Formula, Symmetry, Case, Method, Remark, Result
ordered In0.5Al0.5Te, R-3m, using the LiAlTe2 cell parameters, PBEsol, -, electronic DOS in a window of about ±0.2 eV centered on the Fermi energy 0.373 states/eV per atom; average Fermi velocity 8.085 10⁵ m/s
AuMn, Pm-3m, -, r2SCAN, not the ground state, cell volume per atom 16.5 A^3/atom
ScSi2TaO8, I-4m2, -, PBE, -, length of lattice vector a 6.556 angstrom; c 5.969 angstrom; volumetric mass density 5.308 g/cm^3; mean nearest-neighbour (NN) spacing 1.720 angstrom; minimum first-shell distance around Si 1.646 angstrom; longest Si bond length in the first coordination shell 1.647 angstrom
ordered NiGe0.25Si0.75, Pm, shear strain of +2.25% between the [100] and [001] directions, PBEsol, -, electronic DOS in a window of about ±0.2 eV centered on the Fermi energy 0.301 states/eV per atom